DFT (r2SCAN) gives LiZnP (F-43m) a relative total energy ΔE of the ZrBeSi-type polymorph of 113 meV per atom.
DFT (r2SCAN) gives half-Heusler ZrIrAs a relative total energy ΔE of the ZrBeSi-type polymorph of 241 meV per atom.